1. a stack of MoS2, WS2 and MoS2 (bottom to top) in AbA BcB CaC stacking, sites lettered from the bottom, anions in capitals, strained to a common lattice: rev-vdW-DF2 (remark: not checked against measurements) valence band maximum with respect to the top-surface vacuum level -5.563 eV, conduction band edge Ec relative to the vacuum level on the upper side -4.543 eV
2. amorphous In-Ga-Zn oxide (In:Ga:Zn = 2:1:2), Ga atom (bonded to 4 O; 2.31 Å from the defect) at an O vacancy holding one H (charge +1; as H on metal; the missing O was bonded to 2 Ga and 1 Zn; nearest metals Ga at 1.8 Å, Zn at 2.1 Å, Ga at 2.3 Å, Zn at 2.9 Å and In at 3.2 Å): LAK on r2SCAN geometries (remark: such values missed their lab check; a learned potential made the glass) gallium-71 quadrupolar coupling C_Q 26.7 MHz
3. zinc-blende copper(I) chloride (F-43m, No. 216): rev-vdW-DF2 (remark: not checked against measurements; has imaginary modes) formation energy from the elements -0.50 eV atom⁻¹; vs observed: formation enthalpy = -134.7 kJ/mol (zincblende, 298 K)
4. CH3NCH2* → CH3NCH* + H* on the Al-terminated Al3Ta(110) surface: RPBE//rev-vdW-DF2 (remark: not checked against measurements) energy of reaction with all species adsorbed separately 0.31 eV
5. low-density amorphous InGaZnO4 (5.53 g/cm³), O atom (neighbours Ga at 1.77 Å (which has 4 O), Zn at 1.91 Å (4 O), Zn at 1.94 Å (5 O)), no defects, quench #2, broadening = 1 eV, energy calibrated to expt. ZnO peak: LAK with a full core hole on r2SCAN geometries (remark: such values missed their lab check; a learned potential made the glass) X-ray absorption onset E_onset at the O K edge (0.25 Mb criterion) 532.01 eV, normalized first moment of the O K-edge XAS spectrum over 528–548 eV 538.41 eV, O K-edge XAS peak position (1st of 2 peaks) 535.3 eV, position of the 2nd of 2 oxygen K-edge absorption peaks 537.4 eV
6. an extra Rh atom in amorphous HfSiO4, charge -1, Fermi level at mid-gap, mean over cells' lowest sites: PBEsol on r2SCAN geometries (remark: not checked against measurements; a learned potential made the glass) formation energy in the Rh-rich limit (bulk Rh reference) 3.26 eV, incorporation energy relative to an isolated Rh atom -3.42 eV
7. CoCp2 adsorbed on TiN(111), with a full layer of O in the places of the next N, and H on one O in three, coverage 1.08 per nm², intact: r2SCAN+rVV10 (remark: an idealized termination) closest-contact distance between adsorbate Co and surface H atoms not bonded to each other 2.75 Å, largest Co-C bond length change upon adsorption -0.024 Å
8. one added water molecule (whole or as two hydroxyls) in amorphous Ga-Zn oxide (Ga:Zn = 1:2), at a site beside a void where it rests at charge 0 as two hydroxyls, with O bonded to Ga at 1.87 Å, Zn at 1.98 Å, and O bonded to Zn at 1.95 Å, Zn at 2.03 Å, Zn at 2.05 Å, Fermi level at the conduction band minimum, against water vapour: r2SCAN meta-GGA (remark: a learned potential made the glass; not checked against measurements, and a related check on crystals missed; without dispersion; one site in one model; includes a lasting rearrangement of the glass) defect formation energy E^f[X^q] for q = 0 -2.00 eV
9. silicon-terminated C11b WSi2(101) with an atomically flat, uncontaminated surface, termination with the outermost layer 0.98 Å above the (Si) layer beneath it, primitive surface unit cell: PBEsol with spin–orbit coupling + Boltzmann transport (remark: the same calculation in r2SCAN missed its lab check on pure metals) diffuse scattering fraction 1 - p (0 for specular scattering) 0.486, resistivity size-effect coefficient per surface, Δρ × t, thick-film limit, average over current directions 47.93 μΩ cm nm, one surface's contribution to (ρ − ρ0)d in a thick film with current along [010] 4.75 μΩ cm nm, one surface's contribution to (ρ − ρ0)d in a thick film with current along [10-1] 89.54 μΩ cm nm, non-specularity 1 − p of electron scattering, unrelaxed geometry (0 if specular) 0.485, surface-scattering contribution to the resistivity–thickness product per surface, thick-film limit, for fully diffuse scattering (p = 0) 98.56 μΩ cm nm
10. CH3CH(CH3)CH2C(CH3)CH3(ads) → CH3CH(CH3)CHC(CH3)CH3(ads) + H(ads) on the Ru(10-15) surface: rev-vdW-DF2 (remark: this method missed its lab check) Ea from the adsorbed reactant 0.09 eV
11. O vacancy with 2 added H atoms near the amorphous HfO2/amorphous InGaZn4O7 interface, 1.8 Å into the a-HfO2 from interface 1: HSE06 hybrid DFT (remark: one site in one model; shallow levels aren't counted; the passivant doesn't stay bonded at the defect) Fermi-level-independent charge state in the band gap of amorphous InGaZn4O7 4 e
12. H out-diffusion at the Nb(110) surface, 1.6 H/nm², subsurface (≤ 2.15 Å deep) → surface, most stable site of each, w/o tunneling: RPBE + harmonic transition-state theory on rescaled rev-vdW-DF2 geometries and vibrations log10 k (k in s⁻¹) at 200 °C 11.4, log10 k (k in s⁻¹) at 300 °C 11.7, log10 k (k in s⁻¹) at 400 °C 12.0
13. dried a-SiO2 with strained, exposed Si sites and 1.4 free OH/nm², reaction O-H* + PCl3 → O-PCl2* + HCl, lateral cell area: 1.45 nm²: r2SCAN+rVV10 (remark: this method missed its lab check on barriers; one patch of a glass that a learned potential made; the slab has a lower form) activation energy from the adsorbed state 1.37 eV, ΔE‡ relative to the separated reactants 0.78 eV
14. isolated slab with 6 metal-atom layers built from bulk ferroelectric Pca21 ZrO2 in the (010) orientation, ε_biaxial = +3%, bare slab, polar axis ∥ [001]: r2SCAN+rVV10 (remark: not checked against measurements; it may have no barrier to the lower form; only metastable) avg. cation Bader charge, cation layer no. 1 from surface, avg. of both faces 2.58 e, avg. cation Bader charge, cation layer no. 2 from surface, avg. of both faces 2.66 e, avg. cation Bader charge, cation layer no. 3 from surface, avg. of both faces 2.68 e
15. OsO2⁻ formation by electron attachment to gas-phase OsO3 with loss of a neutral oxygen atom: PBE0-D3(BJ)//ωB97X-D3(BJ) (remark: not checked against measurements) thermochemical threshold Eth(0 K) 3.21 eV
16. the gas-phase dissociation AuCl(CNMe)⁺ → AuCl⁺ + CNMe, CNMe: methyl isocyanide: ωB97M-V//ωB97X-D3(BJ) (remark: not checked against measurements) ΔE of dissociation at 0 K 3.69 eV
17. gaseous N2, name: nitrogen: ωB97M-V//ωB97X-D3(BJ) N 2p character of the orbital vacated on vertical ionization 62 %, N 2s character of the orbital vacated on vertical ionization 32 %, residual weight of the vertically ionized orbital after projecting out the occupied free-atom shells 6 %, root-mean-square (RMS) radius of the orbital from which the electron is removed in vertical ionization 1.2 Å
18. Ge (Fd-3m) with Bi on 3.12% of the Ge sites (1.4×10²¹ cm⁻³), periodic array of neutral dopants, at the undoped r2SCAN lattice, no spin-orbit coupling, conduction band edge taken at L: r2SCAN meta-GGA (remark: not checked against measurements; the band edge that is followed isn't the host's outermost in this method) calculated band gap Eg of the undoped host 0.448 eV
19. La-substituted wurtzite Ga0.75Sc0.25N (8.33% cation-site substitution), single-domain, fully relaxed Ga32Sc12La4N48 supercell, one special quasi-random structure: r2SCAN+rVV10 (remark: this method missed its lab check) piezoelectric strain constant d33 13.6 pm/V, piezoelectric strain constant d31 -5.3 pm/V, piezoelectric strain constant d15 -6.0 pm/V, effective piezoelectric coefficient d33,f of a clamped film along c 8.33 pm/V
20. gas-phase EI fragmentation pathway RuBr2(CO) + e⁻ → RuBr(CO) + Br⁺ + 2e⁻: B2GP-PLYP-D3(BJ)//ωB97X-D3(BJ) (remark: not checked against measurements; a ground state's spin is unsure) thermochemical threshold Eth(0 K) 14.58 eV
21. one Ca atom on free-standing monolayer graphene with a V2 defect singly H-terminated at all 4 rim sites: rev-vdW-DF2 on r2SCAN+rVV10 geometries (remark: not checked against measurements) permeation barrier across the sheet, referenced to the landing site 1.98 eV, penetration barrier through the sheet from the most stable site 2.04 eV
22. MoOCl3/CO thermal ALD process for Mo on Mo(110), doses: 10 Pa for 2 s then 100 Pa for 10 s, with 5 s purges: a mean-field microkinetic model on r2SCAN+rVV10//rev-vdW-DF2 (worse than guessing on published processes) (remark: this model missed its lab check; saturation is unsure, as dense layers rebuild the surface; no growth of Mo, with solid MoO2 favoured; that may be false, as this functional puts deposition too far uphill; not yet steady) net Mo atom uptake per ALD cycle at 100 °C 0.00 atoms/nm²
23. anatase TiO2 with 1 Nd for Ti and 1 Ta for Ti in 8 formula units, lowest arrangement found, stress-free, space group P1, the ideal anatase cell's axes a ≤ b: r2SCAN+rVV10 (remark: not checked against measurements; the cell is polar, so this may be a frozen ferroelectric's response; includes local shifts around the defects) ionic polarization P_ion (nominal charges) 6.0 μC/cm²
24. W (Im-3m), in shear on (112) along [11-1], other stresses relaxed: RPBE (remark: the same calculation in r2SCAN missed its lab check; in r2SCAN an instability sets in before the peak) ideal shear strength (first maximum of the true stress) 25.2 GPa
25. hydroxylated monoclinic HfO2(-111), with 2.3 terminal OH and 2.3 bridging OH per nm², etch step *Hf + *OH + HCl(g) → *Hf-Cl + H2O(g) (HCl turning OH into H2O), 1.31 nm² cell: HSE06-D3(BJ)//r2SCAN+rVV10 (remark: not checked against measurements; a better way to the gas may need less; other bonds change too) desorption energy of the volatile product 2.95 eV
26. conversion of aqueous [Ni(H2O)6]²⁺ to [Ni(C2H2N3)(H2O)5]⁺ by uptake of C2H2N3⁻ and loss of H2O, ligand, in any protonation state: 1,2,4-triazole: PBE0-D3(BJ)/SMD//B3LYP-D4 with no outer waters (remark: the same calculation in ωB97M-V/SMD missed its lab check; the method's mean absolute error on like measurements is 8.8 log units) log10 of the complex formation constant at 25 °C 11.9
27. a-In-Zn-O (cation ratio In:Zn = 1:1), H atom (neighbours In at 1.84 Å (which has 4 O), In at 2.16 Å (4 O), In at 2.35 Å (5 O), In at 2.41 Å (5 O); nearest O at 2.50 and 2.56 Å) at an O vacancy holding two H (charge +2; as one H on metal and a hydroxyl; the missing O was bonded to 4 In; nearest metals In at 1.9 Å, In at 2.2 Å, In at 2.3 Å, In at 2.3 Å and Zn at 3.5 Å): LAK on r2SCAN geometries (remark: such values missed their lab check, which had only other elements; a learned potential made the glass) ²H C_Q 0.039 MHz, EFG asymmetry parameter η 0.10
28. the gas-phase dissociative ionization e⁻ + WF6(SMe2) → WF5(SMe2)⁺ + F + 2 e⁻: B2GP-PLYP-D3(BJ)//ωB97X-D3(BJ) (remark: not checked against measurements) thermochemical threshold Eth(0 K) 11.69 eV
29. bixbyite indium oxide (Ia-3, No. 206), oxygen divacancy (Va(O)–Va(O)), μ_tot(q = +3) = 1 μB, μ_tot(q = +2) = 0 μB, q = +3 in a metastable atomic configuration: HSE06 hybrid DFT (remark: one charge is never the lowest (negative U); the pair isn't bound at some charges; such barriers missed their lab check, and real ones can be far lower) activation barrier for capture of an electron at charge +3, Marcus model 0.18 eV
30. β-Si3N4(0001) with 6.0 OH and 6.0 NH per nm², etch step (*N)2(*NH)SiF + HF(g) + H2O(g) → (*N)2SiF2···*NH2 + H2O(g) (HF adding across the Si-N back bond (to *NH), with H2O as the proton's relay), 1.50 nm² cell: r2SCAN+rVV10 (remark: the surface is metastable, as it has a lower form; charges from the smooth valence density) Bader charge of the reacting Si atom at the transition state 3.18 e, Bader charge of the reacting N atom at the transition state -1.92 e, Bader charge of the reacting F atom at the transition state -0.85 e, Bader charge of the reacting O atom at the transition state -1.28 e
31. gaseous Ru(OMe)3, name: trimethoxoruthenium: binary-encounter-Bethe (BEB) theory on Hartree-Fock orbitals with an ωB97M-V threshold (remark: not checked against measurements; its ionization threshold is unsure; Hartree-Fock's electronic state may differ from DFT's) total electron-impact ionization cross section Q_ion(10 eV) 0.135 Å², total electron-impact ionization cross section Q_ion(12 eV) 0.378 Å², total electron-impact ionization cross section Q_ion(15 eV) 1.68 Å², total electron-impact ionization cross section Q_ion(20 eV) 4.83 Å², total electron-impact ionization cross section Q_ion(30 eV) 10.3 Å², total electron-impact ionization cross section Q_ion(50 eV) 15.4 Å²
32. organosilicate glass (SiCOH) with two methyl groups to three Si (modelled as Si27C18O45H54), reaction Si-CH3 + CH3OH → Si-OCH3 + CH4 of one molecule with one Si-CH3 bond, at one 1.83 Å bond picked as typical, with the attacked Si bonded to 3 O and 1 C, and the leaving C to 3 H and 1 Si at angles of 109°, 111° and 112° to the bond, at the transition state: r2SCAN+rVV10 (remark: the glass is a bond-switching model) ν_imag (rest of the glass frozen) 1143 cm-1, distance between the attacked Si and the leaving C 2.18 Å, Si(attacked)–O(molecule) distance 1.79 Å, r(O_mol···H_transferred) 1.15 Å, leaving C–transferred H separation 1.44 Å